Computed values

Task: estimate the r²SCAN result for O8 Sc4 Si1 (space group C2/m, #12).
Answer: electron band mass 2.47 m_e

Q: What does GFN1-xTB (tight binding) give for S2 W1 (space group P-6m2, #187) (at a pressure of 4.5 GPa)?
A: The electron band mass is 0.76 m_e.

Q: What does r²SCAN give for Cs1 Se3 (space group P-1, #2) (ε_[001] = +0.8%, uniaxial)?
A: The electron band mass is 1.06 m_e.

Task: estimate the GGA-PBEsol result for Mn1 Na2 O6 Te1 (space group R3, #146) (FM) (remark: doubtful).
Answer: electron band mass 1.04 m_e

Task: estimate the GGA-PBEsol result for Al8 As3 Sb5 (space group R3m, #160) (at a pressure of 8 GPa) (remark: doubtful: the gap is so narrow that the bands may be inverted).
Answer: electron band mass 0.34 m_e

Q: What does rVV10 give for octafluoronaphthalene (C10F8) (ε_[010] = +0.8%, uniaxial) (remark: doubtful)?
A: The electron band mass is 6.83 m_e.

Task: estimate the WC result for Mg1 S1 Se4 Zn4 (space group R3m, #160).
Answer: electron band mass 0.12 m_e

Q: What does GGA-PBEsol give for Ba1 Cd1 Se4 Ti1 (space group P2_1/m, #11) (lattice parameters set to BaSrTiSe4 values) (remark: doubtful: a control may not isolate what it is meant to, or may not be quite as described)?
A: The electron band mass is 0.88 m_e.

Q: What does DFT-LDA give for C12H12S4 (space group P2_1/c, #14) (at a pressure of 4 GPa)?
A: The electron band mass is 4.91 m_e.

Q: What does mBJ give for Ba1 O4 Sr1 (space group C2/m, #12)?
A: The electron band mass is 0.70 m_e.

Task: estimate the r2SCAN+D3(BJ) result for C6H6BIO2 (space group P-1, #2).
Answer: electron band mass 1.76 m_e

Q: What does r²SCAN give for Mg1 O6 Sn2 Sr1 (space group R3, #146)?
A: The electron band mass is 0.32 m_e.

Task: estimate the HSE result for In2 O7 Si2 (space group C2/m, #12) ((010)-plane biaxial strain: -1.5%).
Answer: electron band mass 0.38 m_e

Q: What does r2SCAN+D3(BJ)-ATM give for C10H8Br2Cl2N2Pd (space group P-1, #2) (at a pressure of 2 GPa) (remark: doubtful)?
A: The electron band mass is 6.25 m_e.

Task: estimate the M06-SX result for Mg2 S1 Se4 Te1 Zn4 (space group Cm, #8).
Answer: electron band mass 0.16 m_e

Task: estimate the MVS result for B1 Ga1 N2 (space group P3m1, #156) ((0001)-plane biaxial strain: +2%).
Answer: electron band mass 0.33 m_e

Q: What does GLLB-SC give for wurtzite CdTe (space group P6_3mc, #186)?
A: The electron band mass is 0.08 m_e.
Experimentally, CdTe (phase not stated) has an electron mass of 0.096 m_e (conduction band minimum at k=0).

Q: What does GGA-PBEsol give for Al2 Cu4 In1 S4 Sc1 Se4 (space group C2, #5) (+2% (100) biaxial strain, out-of-plane dimension fixed)?
A: The electron band mass is 0.14 m_e.

Task: estimate the SCAN result for Rb3 S4 Ta1 (space group I-43m, #217).
Answer: electron band mass 0.93 m_e

Q: What does PBEsol+D3 give for C4H16B5NO11 (space group P1, #1) (+1.5% (001) biaxial strain, out-of-plane dimension fixed)?
A: The electron band mass is 0.73 m_e.

Q: What does GGA-PBEsol give for Ac1 Fe1 H6 Na1 (space group P3m1, #156)?
A: The electron band mass is 0.88 m_e.

Task: estimate the GGA-PBEsol result for Li2 Na1 Rh3 S6 (space group R-3, #148) (ε_[0001] = +1.6%, uniaxial).
Answer: electron band mass 0.38 m_e

Task: estimate the r²SCAN result for Ba1 N2 Zr1 (space group P4/nmm, #129) (ε_[001] = +1.5%, uniaxial).
Answer: electron band mass 0.33 m_e

Q: What does rev-vdW-DF2 give for O4 Sn3 (space group P2_1/c, #14) (ε_[001] = +1.5%, uniaxial)?
A: The electron band mass is 0.60 m_e.